Computed values

bare monoclinic HfO2(-111), surface O atom (bonded to 3 Hf, and to Hf of the adsorbate; 0.3 Å below the adsorbate-free surface's top heavy atom) beside intact adsorbed HfI4, coverage 0.76 per nm² by r2SCAN ΔSCF on r2SCAN+rVV10 geometries (remark: its lab check passed, but had no case like this) → core-level O 1s binding energy (from the vacuum level of the adsorbate-free surface, calibrated to one measured line) 535.49 eV, core-level O 1s binding-energy shift (relative to the substrate's own line) 0.01 eV, initial-state part of the O 1s shift (relative to the substrate's own line) 0.13 eV, final-state (screening) part of the O 1s shift (relative to the substrate's own line) -0.12 eV
silanol-terminated SiO2 (α-cristobalite, (101) face) with 4.9 single ≡Si–OH sites per nm², surface O atom (bonded to Si, and to Bi of the adsorbate; 0.4 Å below the adsorbate-free surface's top heavy atom) beside the adsorbed product of the step O-BiCl2* + Sb(SiMe3)3 → O-BiCl(Sb(SiMe3)2)* + SiMe3Cl (earlier: BiCl3 binds at O-H and loses Cl as HCl), θ = 0.61 nm⁻² by PBEsol ΔSCF on r2SCAN+rVV10 geometries (remark: its lab check passed, but had no case like this; the product may have lower forms; less sure, as electrons probably drifted into a level that the hole pulls down) → core-level O 1s binding energy (from the vacuum level of the adsorbate-free surface, calibrated to one measured line) 536.33 eV, core-level O 1s binding-energy shift (relative to the substrate's own line) -1.62 eV
bare W(110), O atom (bonded to C, and to 2 W of the surface) of intact adsorbed CF3COOH, coverage 0.88 per nm² by PBEsol ΔSCF on r2SCAN+rVV10 geometries (remark: its lab check passed, but had no case like this) → core-level O 1s binding energy (from the Fermi level, calibrated to one measured line) 531.93 eV
hydroxylated monoclinic ZrO2 (-111) facet with 4.5 μ-OH groups per nm², surface O atom (bonded to 3 Zr, and to Si of the adsorbate; 1.1 Å below the adsorbate-free surface's top heavy atom) beside intact adsorbed SiH2(NHtBu)2, θ = 0.75 nm⁻² by PBEsol ΔSCF on r2SCAN+rVV10 geometries (remark: its lab check passed, but had no case like this; a bond of the surface opens) → core-level O 1s binding energy (from the vacuum level of the adsorbate-free surface, calibrated to one measured line) 535.40 eV, core-level O 1s binding-energy shift (relative to the substrate's own line) 0.57 eV
bare α-Al2O3(0001), surface O atom (bonded to 3 Al, and to Nb of the adsorbate; level with the adsorbate-free surface's top heavy atom; one of 3 alike) beside intact adsorbed NbCl5, coverage 0.73 per nm² by r2SCAN ΔSCF on r2SCAN+rVV10 geometries (remark: its lab check passed, but had no case like this; at best metastable, as a reacted form is lower) → core-level O 1s binding energy (from the vacuum level of the adsorbate-free surface, calibrated to one measured line) 536.26 eV, core-level O 1s binding-energy shift (relative to the substrate's own line) 0.93 eV, initial-state part of the O 1s shift (relative to the substrate's own line) 1.32 eV, final-state (screening) part of the O 1s shift (relative to the substrate's own line) -0.39 eV
orthorhombic Hf0.5Zr0.5O2 between W(001) electrodes with 6.0 more O per nm², O atom (bonded to 1 Si at 1.65 Å, 2 Hf at 2.35 to 2.54 Å and 1 Zr at 2.40 Å; bonded to the added Si; 4.1 Å into the orthorhombic Hf0.5Zr0.5O2 from the electrode's outer plane that the polarization points towards) at Si on Zr's site (3.5 Å into the orthorhombic Hf0.5Zr0.5O2 from the electrode's outer plane that the polarization points towards) in a stack by PBEsol ΔSCF on r2SCAN geometries (remark: atoms' shifts narrowly missed their lab check; one small model of the interface; the stack has a lower, rebuilt form; atoms move off their sites; the oxide's binding energies are probably too high) → core-level O 1s binding energy (from the Fermi level, calibrated to one measured line) 532.35 eV